[r2SCAN meta-GGA] Ta3Ir4Ga (P2/m): magnetic moment per atom = 0.00 μ_B/atom
[r2SCAN meta-GGA] Rh2Bi (Fm-3m): magnetic moment per atom = 0.00 μ_B/atom
[r2SCAN meta-GGA] V3RuPd4 (Pmmm): magnetic moment per atom = 0.00 μ_B/atom
[r2SCAN meta-GGA] NiRu15Si16 (Fm-3m): magnetic moment per atom = 0.00 μ_B/atom
[r2SCAN meta-GGA] ZrCoAs (Pnma) (remark: the magnetic order is undecided): magnetic moment per atom = 0.00 μ_B/atom
[r²SCAN+rVV10] RbAg2VO4 (I-42m): magnetic moment per atom = 0.00 μ_B/atom
[r²SCAN+U+rVV10] Fe17O18 (P-1): magnetic moment per atom = 0.00 μ_B/atom
[r2SCAN meta-GGA] Sc2(CN2)3 (P63/mcm): magnetic moment per atom = 0.00 μ_B/atom
[r²SCAN+U+rVV10] CrSiF6 (P-1) (remark: the magnetic order is undecided): magnetic moment per atom = 0.50 μ_B/atom
[r2SCAN meta-GGA] Li2MgSiTe2Se2 (Pc): magnetic moment per atom = 0.00 μ_B/atom
[r2SCAN meta-GGA] CsNb12C8Se8 (P-3m1): magnetic moment per atom = 0.00 μ_B/atom
[r²SCANh] AuSc15Ge8Se32 (C2/m): magnetic moment per atom = 0.00 μ_B/atom
[r2SCAN meta-GGA] Rb2SnP2 (Ibam): magnetic moment per atom = 0.00 μ_B/atom
[r²SCAN+D4] YCuI4 (P4/nbm): magnetic moment per atom = 0.00 μ_B/atom
[r2SCAN meta-GGA] La2LuZr5S11 (Cm): magnetic moment per atom = 0.00 μ_B/atom
[r2SCAN meta-GGA] Ir19Al17Si25 (Cm): magnetic moment per atom = 0.00 μ_B/atom
[r²SCAN+U] Y2Co2O7 (Fd-3m): magnetic moment per atom = 0.00 μ_B/atom
[r²SCAN+rVV10] SbO2F (C2/c): magnetic moment per atom = 0.00 μ_B/atom
[r2SCAN meta-GGA] Zr6GeSb (P-4): magnetic moment per atom = 0.00 μ_B/atom
[r²SCAN+rVV10] Cd2TeS (P3m1): magnetic moment per atom = 0.00 μ_B/atom
[r²SCAN+rVV10] Sc2In2S (R-3m): magnetic moment per atom = 0.00 μ_B/atom
[r²SCAN+rVV10] K2Cd3Te4 (P-3m1): magnetic moment per atom = 0.00 μ_B/atom
[GGA-PBEsol] Nb3Ni2Si (Fd-3m): magnetic moment per atom = 0.00 μ_B/atom
[vdW-DF3-opt2] TaWS (P4/nmm): magnetic moment per atom = 0.00 μ_B/atom
[r2SCAN meta-GGA] TlSc5S6 (P-3m1): magnetic moment per atom = 0.00 μ_B/atom
[r2SCAN meta-GGA] Th2MoO4(AsO4)2 (C2/c): magnetic moment per atom = 0.00 μ_B/atom
[r2SCAN meta-GGA] GdAg8Hg16Ga7S32 (P-42m) (remark: the magnetic order is undecided): magnetic moment per atom = 0.11 μ_B/atom
[HSE06 hybrid DFT] SiB4O8 (I-4): magnetic moment per atom = 0.00 μ_B/atom
[r2SCAN meta-GGA] KBaScWO6 (F-43m): magnetic moment per atom = 0.00 μ_B/atom
[r2SCAN meta-GGA] RbGd2H2S2 (R-3m) (remark: the magnetic order is undecided): magnetic moment per atom = 2.11 μ_B/atom
[GGA-PBEsol] TiTa6CrP8 (Cmm2): magnetic moment per atom = 0.00 μ_B/atom
[r2SCAN meta-GGA] RbScF4 (Cmcm): magnetic moment per atom = 0.00 μ_B/atom